ScNbO4 (space group I4_1, tetragonal), wavelength: 193 by HSE06 -> real part of the complex refractive index at 193 nm from HSE06 bands 2.47, optical birefringence at a wavelength of 193 nm based on the HSE06 electronic structure 0.192
La4NiGa6Al6 (space group Im-3m) by a learned potential, at 300 K with vibrations, on a structure that the potential relaxed and DFT didn't -> MLIP atomic volume at 300 K with phonon contributions 20.48 Å³ per atom
Sr2MgAs2 (space group Cmc2_1, orthorhombic) by HSEsol -> net magnetization 0.0 μ_B/atom
CoSbS (space group P2_13, cubic) by r2SCAN+rVV10 -> net magnetization 0.0 μ_B/atom
Cu3VTe4 (space group P-43m), temperature: 300 by Boltzmann equation in r2SCAN -> κ_l,avg (300 K, phonon BTE, r2SCAN) 6.45 W/m·K, smallest principal value of the lattice thermal conductivity tensor at 300 K from the Boltzmann transport equation with r²SCAN 6.45 W/m·K, ratio of maximum to minimum directional lattice thermal conductivity at 300 K from the Boltzmann transport equation with the r2SCAN functional 1.00, average phonon linewidth-to-frequency ratio at 300 K from the Boltzmann transport equation with r2SCAN 0.80 %, wave-like tunneling fraction of the lattice thermal conductivity at 300 K from the Boltzmann transport equation with r2SCAN 0.78 %
Zr4O5N2 (space group P1, triclinic) by r²SCAN -> B_0 204 GPa
CaLa3ZnAl5Th4Si6O10 (space group R3m, rhombohedral) by Meep, on r2SCAN -> wire grid polarizer contrast ratio at 365 nm 30.2 dB, optical transmission through the wire-grid polarizer (WGP) at 365 nm 65 %
L12 Fe3Pd by r²SCAN -> largest atomic magnetic moment 3.09 μ_B, spontaneous magnetization 2.06 T, magnitude of the spin polarization at the Fermi level 70 %, energy change from FM to the most stable non-FM ordering 126 meV per magnetic atom
Cu9Cd3SnSb3Se12S (space group R3, rhombohedral) by HSE06 -> computed E_g 1.8 eV
C14H3F4 (space group P-6, hexagonal) by r²SCAN -> cell volume per atom 10 Å³ per atom
Hg3O2 (space group R32, rhombohedral) by HSE06 -> computed minimum vertical gap between the valence and conduction bands 2.27 eV
RbFe3Te3 (space group P2_1/m, monoclinic) by r²SCAN -> enthalpy of formation -0.3 eV atom⁻¹
(02-1)-oriented K2GeH2 surface (space group P-1, triclinic) by r²SCAN (remark: perhaps lowered by a distortion) -> γ_surf 0.1 J/m^2
ZrNbN (space group P4/nmm, tetragonal) by r²SCAN -> B_0 208 GPa
ordered Mg0.25Cd0.75Te (space group P-43m, cubic) by PBEsol, with HSE06's band energies -> percentage of hole resistivity due to acoustic phonon scattering (rounded to the nearest 5%) 10 %, hole momentum relaxation time 27 fs, mobility of holes along the most favourable axis, computed using full matrix elements 76 cm² V⁻¹ s⁻¹, magnitude of the Seebeck coefficient at a hole concentration of 10¹⁸ cm⁻³ in that model 470 μV K⁻¹, HSE06 valence-band density-of-states mass 0.95 m_e, hole weighted mobility μ_w (mobility × DOS mass^(3/2)) 70 cm² V⁻¹ s⁻¹
InSbSi2Se6 (space group P-31c) by HSE06 -> computed E_g 1.2 eV